First-principles data

We ran r2SCAN+rVV10//rev-vdW-DF2 on the reaction SiCl2* → SiCl* + Cl* on Si-terminated ZrSi2(021) (axes c < a < b) (remark: the same calculation in rev-vdW-DF2 missed its lab check; the saddle is mainly another motion than the bond's breaking) and found that its barrier height from the adsorbed reactant to the transition state is 0.34 eV and its transition-state energy relative to the gas-phase reactant is -2.40 eV.

We ran transition-state theory on rev-vdW-DF2//r2SCAN+rVV10 on bis(cyclopentadienyl)dimethylhafnium adsorbed on a full inhibitor layer of acetic acid (bound by AcOH + NH2* → C2H3O2* + NH3; 4.3 per nm²) on a-Si3N4 with an areal density of 4.3 per nm² for NH2 and 4.3 per nm² for NH (lateral cell area 1.16 nm², under 10 Pa of gas) (remark: not checked against measurements; one patch of a glass that a learned potential made; the slab has a lower form; with estimated vibrations) and found that its log10(θ) at adsorption-desorption equilibrium for the intact molecule, 250 °C, reactions ignored is -7.6.

When PdF2 (Pbca) is calculated with r2SCAN+rVV10//rev-vdW-DF2 (remark: not checked against measurements; counts from a falsely ferromagnetic state of an element; open d shells are described poorly without a U), the harmonic-phonon reaction free energy for formation from solid Pd and F2 gas (200 °C, 1 bar) is -1.180 eV atom⁻¹, the harmonic-phonon reaction free energy for formation from solid Pd and F2 gas (300 °C, 1 bar) is -1.128 eV atom⁻¹ and the harmonic-phonon reaction free energy for formation from solid Pd and F2 gas (400 °C, 1 bar) is -1.077 eV atom⁻¹.

We ran transition-state theory on ωB97M-V//r2SCAN+rVV10 on the reaction O-[C3H9Si]* + HfCl4 → O-HfCl3* + [C3H9Si]Cl at a full inhibitor layer of (dimethylamino)trimethylsilane (bound by SiMe3(NMe2) + H* → SiC3H9* + C2H7N; 2.5 per nm²), less one molecule per cell, on amorphous HfO2 with 6.7 OH per nm² (1.19 nm² cell, gas at 10 Pa) (remark: not checked against measurements; one patch of a glass that a learned potential made; with estimated vibrations) and found that its lg(k/s⁻¹) for the reaction starting from the adsorbed state, 250 °C is -9.6.

We ran optB88-vdW//rev-vdW-DF2 on Cl transfer to the surface (MoCl5* → MoCl4* + Cl*) on the Si-terminated (112) slab of tetragonal MoSi2 with a preadsorbed Mo layer of 19.4 atoms nm⁻² (supercell area of 1.24 nm²) (remark: the same calculation in rev-vdW-DF2 missed its lab check on clean surfaces' barriers; the saddle has no imaginary mode on a rigid slab; further bonds break past the saddle) and found that its transition-state energy relative to the gas-phase reactant is -8.04 eV.

We ran RPBE ΔSCF on r2SCAN+rVV10 geometries on a surface Ru atom (bonded to O and 9 Ru, and to Cl of the adsorbate; 1.1 Å below the adsorbate-free surface's top heavy atom; one of 5 alike) beside reacted Cl2 (split into 2 × Cl (on Ru)) on O-precovered Ru(0001) (0.25 ML, hcp sites, 2×2) (areal coverage of 0.99 per square nanometer) (remark: other products may be lower) and found that its binding energy Eb of the ruthenium 3d5/2 level with respect to the Fermi energy after calibration to one experimental line is 280.21 eV and its Ru 3d5/2 binding energy shift relative to the substrate peak is 0.21 eV.

We ran DD-r2SCAN on Be replacing Al (Be_Al) in α-Al2O3 (lowest-energy configuration for each charge state) (remark: not checked against measurements) and found that its charge-state +1 relaxation volume, Fermi level pinned to the valence band edge is 1.9 Å³ and its relaxation volume for q = +1, EF at the CBM is 9.9 Å³.

We ran HSE06 on r2SCAN geometries on a Zn atom (bonded to 4 O at 1.91 to 2.06 Å) in amorphous InGaZnO4 of low density (5.53 g/cm³) (defect-free, quenched sample 4) (remark: such values missed their lab check; a learned potential made the glass) and found that its C_Q(⁶⁷Zn) is -9.7 MHz.